| formula | system | functional | remark | reaction energy of the ligand's uptake [eV] |
|---|---|---|---|---|
| α-AlF3(01-12) (CN = 5 site) | reaction Al(OH)2* + F* + H2O(g) → Al(OH)3* + HF(g) at a top Al atom (originally bonded to 5 F), 1.92 nm² surface cell | rev-vdW-DF2//r2SCAN+rVV10 | not checked against measurements | 0.43 |
| fluorinated monoclinic HfO2(-111), with 18.3 F per nm² | reaction Hf(acac)2* + F* + Sn(acac)2(g) → Hf(acac)3* + SnF(acac)(g) at a top Hf atom (originally bonded to 6 F; already out on the surface, 6.3 Å from its lattice site), in a rebuilt form of the surface, 1.31 nm² cell | ωB97M-V//r2SCAN+rVV10 | not checked against measurements; crowded by its periodic images; the surface has many rebuilt forms, and lower ones may exist; the surface is metastable, as it has a lower form | -0.42 |
| ZnF2 (101) surface | reaction Zn* + F* + SiCl4(g) → ZnCl* + SiFCl3(g) at a top Zn atom (originally bonded to 5 F), 1.32 nm² surface cell | HSE06-D3(BJ)//r2SCAN+rVV10 | not checked against measurements | -0.93 |
| (-111) face of β-ZrF4 | reaction Zr(OCH3)3* + F* + CH3OH(g) → Zr(OCH3)4* + HF(g) at a top Zr atom (originally bonded to 6 F), 1.80 nm² surface cell | HSE06-D3(BJ)//r2SCAN+rVV10 | not checked against measurements; a state may be metastable | 0.46 |
| amorphous ZrF4 (a-ZrF4) | reaction ZrH2* + F* + SiH4(g) → ZrH3* + SiH3F(g) at a top Zr atom (originally bonded to 6 F), 1.39 nm² surface cell | r2SCAN+rVV10 | not checked against measurements; one site of one small amorphous model | 0.81 |
| fluorinated α-Al2O3(0001) with 10.2×10¹⁴ F/cm² | reaction Al* + N2H4(g) → Al(N2H4)* at a top Al atom (originally bonded to 3 F and 3 O), after surface restructuring, in a cell of 1.37 nm² | RPBE//r2SCAN+rVV10 | not checked against measurements; the surface has many rebuilt forms, and lower ones may exist | -1.72 |
| bare bixbyite Y2O3(111) | reaction YCl3* + NH3(g) → YCl3(NH3)* at a top Y atom (originally bonded to 5 O), 1.94 nm² cell | HSE06-D3(BJ)//r2SCAN+rVV10 | not checked against measurements; a state may be metastable | -0.27 |
| clean rutile TiO2(110) surface | reaction Ti(SCH3)2* + CH3SH(g) → Ti(SCH3)3* + H* (on O) at a top Ti atom (originally bonded to 5 O), 1.15 nm² surface cell | RPBE//r2SCAN+rVV10 | not checked against measurements; a state may be metastable; sensitive to the slab's thickness | 0.04 |